Computed values

crystal & symmetry & method & remark & ratio of bulk to shear moduli (K/G) & compressional wave velocity [km/s] & S-wave velocity VS [km/s] & mean acoustic wave velocity [km/s] & Debye temp. [K] & κL,min [W m⁻¹ K⁻¹] & lab value \\
\hline
SrLa8Ir5 & C2/m, monoclinic & DFT-r2SCAN & metallic, and in good metals electrons carry most of the heat & 2.62 & 2.81 & 1.41 & 1.58 & 146 & 0.30 & - \\
Zr2Mn5B4 & Fmmm & DFT-r2SCAN & metallic, and in good metals electrons carry most of the heat & 1.61 & 6.74 & 3.93 & 4.36 & 575 & 1.6 & - \\
B-Ho2O3 & - & DFT-r2SCAN & - & 2.23 & 5.30 & 2.81 & 3.14 & 393 & 1.1 & Ho2O3 (Mn2O3 type, Ia-3): longitudinal speed of sound = 5.139 km/s (polycrystal, 298 K, resonance), transverse speed of sound = 2.793 km/s (polycrystal, 298 K, resonance), Debye temperature = 376.9 K (polycrystal, 298 K, from elastic constants) \\
Co22B6Sb & Fm-3m, cubic & DFT-r2SCAN & metallic, and in good metals electrons carry most of the heat & 2.19 & 6.60 & 3.52 & 3.93 & 545 & 1.6 & - \\
ZnSi23 & Pm-3n & DFT-r2SCAN & - & 1.61 & 8.21 & 4.78 & 5.31 & 563 & 1.3 & - \\
Pd3PtSi4 & Pm, monoclinic & DFT-r2SCAN & metallic, and in good metals electrons carry most of the heat & 2.31 & 5.52 & 2.89 & 3.23 & 392 & 1.0 & - \\
ScMgNi2 & P4/mmm & DFT-r2SCAN & metallic, and in good metals electrons carry most of the heat & 2.38 & 5.51 & 2.86 & 3.20 & 388 & 1.0 & - \\
Zr3Ni2PdAl3 & P-62m, hexagonal & DFT-r2SCAN & metallic, and in good metals electrons carry most of the heat & 2.41 & 5.94 & 3.07 & 3.43 & 401 & 1.0 & - \\
Cu13Ge2 & P-1 & DFT-r2SCAN & metallic, and in good metals electrons carry most of the heat & 3.30 & 4.85 & 2.25 & 2.54 & 330 & 0.99 & - \\
Pd2AuGa & P4/mmm, tetragonal & DFT-r2SCAN & metallic, and in good metals electrons carry most of the heat & 3.78 & 4.13 & 1.83 & 2.06 & 247 & 0.70 & - \\
C14H20N2NaO2P & Cc, monoclinic & r2SCAN+rVV10 & - & 2.47 & 3.48 & 1.78 & 2.00 & 281 & 0.88 & - \\
SrNi2In & P6_3/mmc, hexagonal & DFT-r2SCAN & metallic, and in good metals electrons carry most of the heat & 2.67 & 3.93 & 1.96 & 2.20 & 235 & 0.56 & - \\